Calculated properties

r2SCAN meta-GGA gives zinc-blende BeSe (F-43m) a unit-cell parameter a of 5.162 Å, a D_calc of 4.249 g/cm3 and an average nearest-neighbor distance ⟨dNN⟩ of 2.235 Å. Experimentally, it has a = 5.139 Å (sphalerite, 298 K) and a density of 4.315 g/cm³ (sphalerite). r2SCAN meta-GGA predicts that Ba₂ZrTiO₆ (Fm3̄m) (under uniaxial strain of +0.75% in the [111] direction) has a unit-cell parameter a of 8.201 Å, a D_calc of 6.138 g/cm3, an average nearest-neighbor distance ⟨dNN⟩ of 2.183 Å, a d_min(Zr–first shell) of 2.110 Å, a distance from zirconium to the furthest atom in its first coordination sphere of 2.110 Å and a mean transverse strain ε_trans of -0.179 %. r2SCAN meta-GGA predicts that monoclinic barium carbonate has a unit-cell parameter a of 4.553 Å, a cell length b of 5.298 Å, a cell length c of 6.883 Å, a D_calc of 4.176 g/cm3, an average nearest-neighbor distance ⟨dNN⟩ of 1.572 Å and an angle between the a and c axes of the conventional cell of 109.1 °. In experiments on BaCO3 (Pnma), the density is 4.29 g/cm³ (293 K). r2SCAN meta-GGA gives ordered InP₀.₂As₀.₈ (I4̄m2) (+1.2% (001) biaxial strain) a unit-cell parameter a of 4.346 Å, a cell length c of 29.89 Å, a D_calc of 5.323 g/cm3, an average nearest-neighbor distance ⟨dNN⟩ of 2.632 Å, a d_min(In–first shell) of 2.593 Å and a distance from indium to the furthest atom in its first coordination sphere of 2.649 Å. r2SCAN meta-GGA gives Co₂ZrGe₂ (I4/mmm) (+1.6% (110) biaxial strain) a unit-cell parameter a of 3.806 Å, a cell length c of 10.14 Å, a D_calc of 8.015 g/cm3, an average nearest-neighbor distance ⟨dNN⟩ of 2.427 Å, a d_min(Zr–first shell) of 2.931 Å and a distance from zirconium to the furthest atom in its first coordination sphere of 3.170 Å. r2SCAN meta-GGA predicts that Cd3ZnS2Se2 (P3m1) has a unit-cell parameter a of 4.157 Å, a cell length c of 13.66 Å, a D_calc of 5.073 g/cm3 and an average nearest-neighbor distance ⟨dNN⟩ of 2.516 Å. HSE06 hybrid DFT predicts that Hf2N2Se (C2/m) has a unit-cell parameter a of 3.609 Å, a cell length c of 6.629 Å, a D_calc of 10.30 g/cm3, an average nearest-neighbor distance ⟨dNN⟩ of 2.282 Å and an average distance d_avg from Hf to the 4 nearest atoms of 2.135 Å. r2SCAN meta-GGA predicts that CdIn₂GeO₆ (R3) has a unit-cell parameter a of 5.387 Å, a cell length c of 14.31 Å, a D_calc of 7.073 g/cm3 and an average nearest-neighbor distance ⟨dNN⟩ of 1.988 Å. r2SCAN meta-GGA predicts that Y₃Ag₂In (P4/mmm) has a unit-cell parameter a of 3.649 Å, a cell length c of 11.16 Å, a D_calc of 6.674 g/cm3, an average nearest-neighbor distance ⟨dNN⟩ of 3.157 Å and an average distance d_avg from Ag to the 8 nearest atoms of 3.146 Å. r2SCAN meta-GGA predicts that NaMgAt₃ (P6₃/mmc) (3 GPa) has a unit-cell parameter a of 7.963 Å, a cell length c of 6.666 Å, a D_calc of 6.144 g/cm3, an average nearest-neighbor distance ⟨dNN⟩ of 3.141 Å and an average nearest-neighbor distance at the 8-coordinate Mg site of 3.031 Å. r²SCAN+rVV10 predicts that TaGaSeCl4 (C2) has a unit-cell parameter a of 10.98 Å, a cell length b of 5.669 Å, a cell length c of 6.537 Å, a D_calc of 4.272 g/cm3, an average nearest-neighbor distance ⟨dNN⟩ of 2.415 Å and an angle between the a and c axes of the conventional cell of 115.7 °. r2SCAN meta-GGA gives Mg2SiO4 (Fd-3m) (+3% uniaxial strain along [111]) a unit-cell parameter a of 8.103 Å, a D_calc of 3.516 g/cm3, an average nearest-neighbor distance ⟨dNN⟩ of 1.784 Å, a d_min(Si–first shell) of 1.670 Å, a distance from silicon to the furthest atom in its first coordination sphere of 1.677 Å and a mean transverse strain ε_trans of -0.571 %. In experiments on unstrained Mg2SiO4 (γ (spinel), Fd-3m), a = 8.076 Å (300 K, X-ray diffraction). In experiments on unstrained Mg2SiO4 (γ, ringwoodite, spinel, Fd-3m), the density is 3.559 g/cm³ (298 K). rVV10 predicts that ZrSnS₂Te₂ (P3m1) (under uniaxial strain of +1.5% in the [112̄0] direction) has a unit-cell parameter a of 3.914 Å, a cell length c of 12.59 Å, a D_calc of 5.210 g/cm3, an average nearest-neighbor distance ⟨dNN⟩ of 2.737 Å, a d_min(Sn–first shell) of 2.670 Å and a distance from tin to the furthest atom in its first coordination sphere of 2.975 Å. r²SCAN+D3(BJ) predicts that InGaSe2I2 (Cm) (+1.5% biaxial strain in the (010) plane) has a unit-cell parameter a of 15.57 Å, a cell length b of 4.015 Å, a cell length c of 7.427 Å, a D_calc of 4.798 g/cm3, an average nearest-neighbor distance ⟨dNN⟩ of 2.546 Å and a d_min(In–first shell) of 2.621 Å. r2SCAN meta-GGA gives tripotassium vanadate (I4̄2m) (-2% (001) biaxial strain) a unit-cell parameter a of 5.484 Å, a cell length c of 10.56 Å, a D_calc of 2.428 g/cm3, an average nearest-neighbor distance ⟨dNN⟩ of 2.058 Å, a d_min(O–first shell) of 1.719 Å and a distance from oxygen to the furthest atom in its first coordination sphere of 1.719 Å. In experiments on unstrained K3VO4 (β, I-42m), a = 5.93, c = 8.11 Å (powder, X-ray diffraction). r2SCAN meta-GGA gives aluminium phosphide (P4₂/mnm) a unit-cell parameter a of 6.634 Å, a cell length c of 3.893 Å, a D_calc of 2.247 g/cm3, an average nearest-neighbor distance ⟨dNN⟩ of 2.352 Å, a d_min(Al–first shell) of 2.352 Å and a distance from aluminum to the furthest atom in its first coordination sphere of 2.386 Å. Experiment gives AlP (cubic, F-43m) a density of 2.4 g/cm³ (300 K). HSE06 hybrid DFT predicts that magnesium metagermanate ilmenite has a unit-cell parameter a of 4.936 Å, a cell length c of 13.75 Å, a D_calc of 4.977 g/cm3 and an average nearest-neighbor distance ⟨dNN⟩ of 1.892 Å. As measured, it has a = 4.936, c = 13.76 Å (ilmenite) and a density of 4.97 g/cm³ (ilmenite). r2SCAN meta-GGA predicts that Hg₃Se₂Te (Imm2) has a unit-cell parameter a of 4.474 Å, a cell length b of 13.41 Å, a cell length c of 6.292 Å, a D_calc of 7.806 g/cm3 and an average nearest-neighbor distance ⟨dNN⟩ of 2.705 Å. r2SCAN meta-GGA predicts that Mg3Zn2S3Se2 (R3m) (at 3 GPa) has a unit-cell parameter a of 3.951 Å, a cell length c of 48.29 Å, a D_calc of 3.493 g/cm3, an average nearest-neighbor distance ⟨dNN⟩ of 2.373 Å, a d_min(Zn–first shell) of 2.307 Å and a distance from zinc to the furthest atom in its first coordination sphere of 2.427 Å. r2SCAN meta-GGA predicts that Ta₄CoSi (I422) has a unit-cell parameter a of 6.155 Å, a cell length c of 4.973 Å, a D_calc of 14.29 g/cm3 and an average nearest-neighbor distance ⟨dNN⟩ of 2.579 Å. r2SCAN meta-GGA predicts that W₂Nb (Cmcm) (-2.4% (100) biaxial strain) has a unit-cell parameter a of 3.265 Å, a cell length b of 13.32 Å, a cell length c of 4.425 Å, a D_calc of 15.90 g/cm3, an average nearest-neighbor distance ⟨dNN⟩ of 2.719 Å and a d_min(Nb–first shell) of 2.750 Å. r²SCAN+D3(BJ) gives Sb₄Se₃ (R3̄m) (under uniaxial strain of +2% in the [11̄00] direction) a unit-cell parameter a of 4.173 Å, a cell length c of 40.12 Å, a D_calc of 6.035 g/cm3, an average nearest-neighbor distance ⟨dNN⟩ of 2.853 Å, a d_min(Se–first shell) of 2.811 Å and a distance from selenium to the furthest atom in its first coordination sphere of 3.003 Å. r2SCAN meta-GGA predicts that chalcopyrite zinc silicon nitride (10 GPa) has a unit-cell parameter a of 4.382 Å, a cell length c of 8.186 Å, a D_calc of 5.133 g/cm3, an average nearest-neighbor distance ⟨dNN⟩ of 1.797 Å, a d_min(N–first shell) of 1.726 Å and a distance from nitrogen to the furthest atom in its first coordination sphere of 1.726 Å. r2SCAN meta-GGA predicts that ordered Sc₀.₇₅In₀.₂₅N (Pm3̄m) has a unit-cell parameter a of 4.554 Å, a D_calc of 5.376 g/cm3, an average nearest-neighbor distance ⟨dNN⟩ of 2.277 Å, a d_min(N–first shell) of 2.277 Å and a distance from nitrogen to the furthest atom in its first coordination sphere of 2.277 Å.